compound	case	functional	remark	result
H2O2 on a suspended single layer of MoS2	adsorbed as the whole molecule, 0.72 per square nanometre	ωB97M-V//r2SCAN+rVV10	not checked against measurements	adsorption energy (negative if bound) -0.22 eV
trisilylamine adsorbed on amorphous SiO2 with 4.1 Si-CH3 per nm²	coverage 0.69 per nm², intact	ωB97M-V//r2SCAN+rVV10	not checked against measurements; one small patch, and a learned potential made the glass	adsorption energy (negative if bound) -0.66 eV
HN(CH3)2 on the mixed aluminum/scandium-terminated Al3Sc (111) surface	-	rev-vdW-DF2	this method missed its lab check	adsorption energy (negative if bound) -1.15 eV; formation energy (against CH4(g), NH3(g) and H2(g)) 0.74 eV
benzaldehyde adsorbed on amorphous Si3N4 with 4.3 NH2 and 4.3 NH per nm²	adsorbed as the whole molecule, 0.86 per square nanometre	r2SCAN+rVV10	not checked against measurements; one small patch, and a learned potential made the glass; the surface is metastable, as it has a lower form; at best metastable, as a reacted form is lower in r2SCAN+rVV10	adsorption energy (negative if bound) -0.82 eV
HCN on CN-precovered Rh(111) (2.0 CN/nm²)	1.01 nm² surface supercell	RPBE//rev-vdW-DF2	the same calculation in rev-vdW-DF2 missed its lab check on clean surfaces	adsorption energy (negative if bound) -0.72 eV; change in adsorption energy from the clean surface (positive if weaker) 0.06 eV
aniline adsorbed on bare wurtzite ZnO(10-10)	coverage 0.75 per nm², intact	HSE06-D3//r2SCAN+rVV10	-	adsorption energy (negative if bound) -1.87 eV
C2H6/monoclinic HfO2(-111) adsorption system, bare surface	adsorbed as the whole molecule, 0.76 per square nanometre	ωB97M-V//r2SCAN+rVV10	-	adsorption energy (negative if bound) -0.45 eV
Si2H6 adsorbed on Si-terminated TaSi2(10-12) precovered with 6.5 I per nm²	1.53 nm² cell	optB88-vdW//rev-vdW-DF2	the same calculation in rev-vdW-DF2 missed its lab check on clean surfaces; the surface itself rearranges; an adsorbed state may be short-lived; the search may have missed a lower arrangement of the layer	adsorption energy (negative if bound) -0.41 eV
AlMe2(OiPr) adsorbed on bare monoclinic ZrO2(-111)	adsorbed as the whole molecule, 0.75 per square nanometre	ωB97M-V//r2SCAN+rVV10	not checked against measurements; counts from the monomer, though the vapour can be largely dimers	adsorption energy (negative if bound) -3.47 eV
O3 adsorbed on Si0.5Ge0.5(100)-(2×1), with one H on each dimer atom	coverage 0.82 per nm², intact	r2SCAN+rVV10	not checked against measurements; one random arrangement of the alloy; at best metastable, as a reacted form is lower in r2SCAN+rVV10; a bond of the surface opens	adsorption energy (negative if bound) -3.12 eV
Mn(EtCp)2 adsorbed on bare Cu(111)	adsorbed as the whole molecule, 0.67 per square nanometre	vdW-DF2	the same calculation in r2SCAN+rVV10 missed its lab check	adsorption energy (negative if bound) -0.90 eV
HfCp2Cl2 adsorbed on bare monoclinic WO3(001)	coverage 0.92 per nm², intact	r2SCAN+rVV10	not checked against measurements; at best metastable, as a reacted form is lower in r2SCAN+rVV10	adsorption energy (negative if bound) -1.14 eV
HN(CH3)2 on Al-terminated RuAl(100)	-	rev-vdW-DF2	this method missed its lab check	adsorption energy (negative if bound) -1.14 eV; formation energy (against CH4(g), NH3(g) and H2(g)) 0.75 eV
Cl adatom on a bare NiAl(110) slab	1.08 adsorbates per nm²	RPBE	the same calculation in r2SCAN+rVV10 missed its lab check	adsorption energy (negative if bound) -2.88 eV; adsorption energy (against half a free Cl2 molecule) -1.58 eV
(CH3)3CNH2 adsorbed on Mo(110)	-	rev-vdW-DF2	this method missed its lab check	adsorption energy (negative if bound) -1.34 eV; formation energy (against CH4(g), NH3(g) and H2(g)) 1.26 eV
SiH4 adsorbed on bare zinc-blende ZnS(110)	coverage 0.82 per nm², intact	HSE06-D3//r2SCAN+rVV10	the same calculation in r2SCAN+rVV10 missed its lab check	adsorption energy (negative if bound) -0.46 eV
CHF3 adsorption on AlN(0001) covered by NH2 on 0.75 and NH3 on 0.25 of the top Al atoms	adsorbed as the whole molecule, 1.00 per square nanometre	rev-vdW-DF2//r2SCAN+rVV10	not checked against measurements; the slab has an unscreened polarization field	adsorption energy (negative if bound) -0.21 eV
ZnCl2 adsorption on fluorinated bixbyite In2O3(111), F coverage 10.1 nm⁻²	adsorbed as the whole molecule, 0.56 per square nanometre	RPBE-D3//r2SCAN+rVV10	not checked against measurements; one of several forms of this termination	adsorption energy (negative if bound) -1.25 eV
MoOCl* on the Si-terminated hexagonal MoSi2(10-11) surface	-	RPBE//rev-vdW-DF2	the same calculation in rev-vdW-DF2 missed its lab check	adsorption energy (negative if bound) -3.91 eV; formation energy (against Mo(s), HCl(g), H2O(g) and H2(g)) -1.17 eV
WF6 adsorption on GaN(0001) covered by OH on 0.75 and H2O on 0.25 of the top Ga atoms	adsorbed as the whole molecule, 0.95 per square nanometre	rev-vdW-DF2//r2SCAN+rVV10	not checked against measurements; the slab has an unscreened polarization field; the surface is metastable, as it has a lower form; a bond of the surface opens	adsorption energy (negative if bound) -1.33 eV
F2 adsorption on Si(100)-2×1 with a single F on each atom of every dimer	adsorbed as the whole molecule, 0.85 per square nanometre	r2SCAN+rVV10 in VASP	not checked against measurements; at best metastable, as a reacted form is lower in r2SCAN+rVV10	adsorption energy (negative if bound) -0.24 eV
adsorbed NO on Ru(0001)	-	r2SCAN+rVV10//rev-vdW-DF2	the same calculation in rev-vdW-DF2 missed its lab check	adsorption energy (negative if bound) -2.90 eV; formation energy (against NH3(g), H2O(g) and H2(g)) 1.56 eV
ZnEt2 adsorbed on fluorinated β-Ga2O3(010), with 2.9 terminal F and 8.7 bridging F per nm²	adsorbed as the whole molecule, 0.73 per square nanometre	RPBE-D3//r2SCAN+rVV10	not checked against measurements; the surface is metastable, as it has a lower form; at best metastable, as a reacted form is lower in r2SCAN+rVV10; a bond of the surface opens	adsorption energy (negative if bound) -0.79 eV
W(CO)6 adsorbed on Si-terminated t-WSi2(112)	-	RPBE//rev-vdW-DF2	the same calculation in rev-vdW-DF2 missed its lab check	adsorption energy (negative if bound) 0.83 eV; formation energy (against W(s), CH4(g), H2O(g) and H2(g)) 12.73 eV